Simulation summary

We ran r2SCAN+rVV10//rev-vdW-DF2 on AlBr$_{2}$Cl(ads) → AlBr$_{2}$(ads) + Cl(ads) on Al-terminated D023-ZrAl$_{3}$(110) (remark: the same calculation in rev-vdW-DF2 missed its lab check) and found that its E$_{a}$ from the adsorbed reactant is 0.11 eV and its E$_{a}$,app (from the gas-phase reactant) is -2.28 eV.
When the band of the Si-Si stretch of SiH2 bonded to two Si (mixed with the Si-Si stretch of SiH3 bonded to Si; one mode per cell) at the reacting site after the step Si2H6(g) → Si2H5* + H* (at an adatom and the nearest rest atom (bare Si and bare Si)) on clean Si(111) 2×2 adatom reconstruction (in-plane cell area of 1.5 nm²) is calculated with r2SCAN+rVV10 (remark: not checked against measurements; the product may have lower forms), the IR intensity per cell with the field normal to the surface is 0.0 km/mol.